When Ge2SSe3 in Cm is calculated with DFT-LDA, the electron effective mass is 0.51 m_e.